Calculations on an In atom (bonded to 5 O and 1 H; to 6 O without the defect; 2.24 Å from the defect) at an O vacancy holding two H (charge +2; as one H on metal and a hydroxyl; the missing O was bonded to 2 In and 2 Zn; nearest metals Zn at 1.9 Å, In at 2.2 Å, In at 2.2 Å, Zn at 2.6 Å and Zn at 3.5 Å) in amorphous 2:1:1 indium-gallium-zinc oxide with HSE06 on r2SCAN geometries (remark: such values missed their lab check, which had only other elements; a learned potential made the glass; the sign means little, as η is near 1) yield a quadrupole coupling C_Q of ¹¹⁵In of 147 MHz.
Calculations on H2S on the monoclinic HfO2(-111) facet, hydroxylated with 2.3 terminal and 2.3 bridging OH per nm² and carrying 2.3 H2O per nm² (coverage 0.76 × 10¹⁴ cm⁻², molecular state) with HSE06-D3//r2SCAN+rVV10 (remark: not checked against measurements; at best metastable, as a reacted form is lower in r2SCAN+rVV10) yield an adsorption energy (negative if bound) of -0.72 eV.
With PBEsol, we obtain for layered hexagonal ZnO doped with 16.7 cat% Mg, held flat (in-plane lattice fixed to that of wurtzite (0001) at +1% biaxial strain, one Zn40Mg8O48 special quasirandom structure) (remark: not checked against measurements) a lattice constant a of 3.269 Å and a lattice constant c of 4.745 Å.
With r2SCAN + Boltzmann transport with a constant relaxation time, we obtain for beta-strontium disilicide (I41/amd, No. 141) (crystal structure from r2SCAN) (remark: this method missed its lab check on Hall coefficients for a constant mean free path; a component's sign depends on the scattering that is assumed) an ordinary weak-field Hall coefficient at 295 K (negative if electron-like) (field along a) of 3.64 ×10⁻¹⁰ m³/C, an ordinary weak-field Hall coefficient at 295 K (negative if electron-like) (field along c) of 0.253 ×10⁻¹⁰ m³/C and an ordinary weak-field Hall coefficient at 295 K (negative if electron-like) (averaged over directions) of 2.51 ×10⁻¹⁰ m³/C.
With HSE06 on r2SCAN geometries, we obtain for an O atom (bonded to 3 In; 3.97 Å from the defect) at interstitial H (charge -1; as H on metal; nearest metals In at 1.8 Å, In at 2.0 Å, In at 2.8 Å, In at 3.0 Å and In at 3.4 Å) in amorphous 3:1:2 indium-gallium-zinc oxide (remark: such values missed their lab check; a learned potential made the glass; usually not the lowest form at this charge; includes a lasting rearrangement of the glass) a quadrupole coupling C_Q of ¹⁷O of 6.09 MHz.
Calculations on SiBrCl3 adsorbed on Si-terminated t-WSi2(112) with optB88-vdW//rev-vdW-DF2 (remark: the same calculation in rev-vdW-DF2 missed its lab check on binding energies) yield a harmonic free energy of adsorption at 10 Pa (200 °C) of 0.70 eV, a harmonic free energy of adsorption at 10 Pa (300 °C) of 0.95 eV and a harmonic free energy of adsorption at 10 Pa (400 °C) of 1.19 eV.
Calculations on tellurium on the phosphorus site (Te_{P}) in ZB indium monophosphide with r2SCAN+rVV10 with HSE06 band edges + a hydrogenic model with r2SCAN's band mass (remark: this method missed its lab check) yield a transition level above valence band (+1/0) of 1.41 eV and a transition level below conduction band (+1/0) of 0.01 eV. In the lab, InP (F-43m) shows a defect level below the conduction band of 7 meV (for Te, donor) and a defect level below the conduction band of 8 meV, or 0.008 eV (for Te, donor).
Calculations on gaseous Ru(C2H4)(CO)⁺ (cation of: carbonyl(ethylene)ruthenium) with ωB97M-V//ωB97X-D3(BJ) yield a ground-state spin multiplicity of 2.
Calculations on a 6-atom Ta cluster on hydroxylated α-Al2O3(0001), with 15.3 bridging OH per nm² (lowest form found, unreacted with the surface) with r2SCAN+rVV10 (remark: this method missed its lab check; rests on an intact structure that is metastable against reacting with the surface) yield a binding energy per atom against isolated adatoms (positive if bound) of 3.75 eV, an energy to detach one atom as an isolated adatom of 4.69 eV, an energy per atom relative to the bulk metal of 3.06 eV, a binding energy per atom against free atoms (positive if bound) of 5.25 eV, an energy to split into adsorbed clusters of 4 and 2 atoms of 6.53 eV and an energy to split into adsorbed clusters of 3 and 3 atoms of 7.44 eV.
With scalar-relativistic Hartree-Fock, we obtain for an isolated pair of neutral Co and Kr atoms (lowest electronic state found, spin-unrestricted) (remark: unlike r2SCAN's) a net number of unpaired spins (1.5 Å apart) of 3, a net number of unpaired spins (1.6 Å apart) of 3 and a net number of unpaired spins (1.8 Å apart) of 3.
Calculations on the gas-phase reaction Hf(CH3)2Cp2 + cyclo[NHSiH2NHSiH2] → Hf(cyclo[NSiH2NHSiH2])(CH3)Cp2 + CH4 (second reactant: a molecular model of a silazane ring of two Si; surface modeled: silicon nitride) with PW6B95-D3(BJ)//ωB97X-D3(BJ) (remark: not checked against measurements; a structure keeps a stray imaginary mode) yield an activation enthalpy at 298 K (from separated reactants, singlet path) of 36.0 kJ/mol.
Calculations on an O atom (bonded to 2 In and 1 Ga; 2.89 Å from the defect) at interstitial H (charge +1; as a hydroxyl; nearest metals In at 2.5 Å, Ga at 2.5 Å, In at 2.6 Å, Ga at 3.0 Å and Ga at 3.0 Å) in amorphous 1:2:1 indium-gallium-zinc oxide with r²SCAN (remark: not checked against measurements; a learned potential made the glass; includes a lasting rearrangement of the glass; without the cell's charged background, about 0.2 eV higher per unit of positive charge; with the core hole its sign may differ) yield an initial-state O 1s binding-energy shift (relative to its element's mean in the defect-free film) of -0.17 eV and an initial-state O 1s binding-energy shift (relative to the same atom without the defect) of -0.05 eV.
With scalar-relativistic CCSD(T), we obtain for the Na + Ni system (two neutral atoms in free space) (collision: head-on, energy: CM frame, electronic state: lowest found) (remark: not checked against measurements) a distance of closest approach (at 3000 eV) of 0.2776 Å.
With RPBE//rev-vdW-DF2, we obtain for Cu(CF3C(O)CC(CF3)O)* → Cu* + CF3C(O)CC(CF3)O* on Cu(111) (remark: this method puts whole depositions too far uphill) a reaction energy (each species adsorbed separately) of 0.09 eV.
Calculations on S diffusion into the Al-terminated RuAl(100) surface (1.4 × 10¹⁴ S atoms/cm², from the preferred adsorption site to the preferred site up to 2.15 Å below the surface) with r2SCAN+rVV10 on rescaled rev-vdW-DF2 geometries (remark: not checked against measurements; the saddle leads to a state with a displaced host atom) yield an overall barrier (without zero-point energy) of 5.51 eV.
With rev-vdW-DF2, we obtain for Al(C2H5)Br adsorbed on an aluminum-terminated γ-TiAl(110) slab a shortest bond from adsorbate Al to surface Ti of 2.65 Å, a shortest bond from adsorbate Al to surface Al of 2.86 Å, a shortest bond from adsorbate Br to surface Al of 2.52 Å, a Al-Br bond length within the adsorbate of 2.63 Å, a Al-C bond length within the adsorbate of 1.99 Å and a longest C-H bond length within the adsorbate of 1.11 Å.